Calculated properties

formula	symmetry	theory	largest atomic moment [μB]	magnetisation [T]	size of the spin polarisation at Fermi level [%]	lead of parallel spins over the best other order [meV per magnetic atom]	experiment
Mn2GaGe	P21, monoclinic	r²SCAN	3.29	0.00	0.00	-51	-
Co4MnS8	F-43m, cubic	r²SCAN	3.52	0.16	100	47	-
Y4CdGa3	Imm2, orthorhombic	r²SCAN	0.13	0.06	39	13	-
quadruple perovskite YCu3Mn4O12	-	r²SCAN+U	2.87	0.61	100	-51	saturation moment per atom 0.47 μB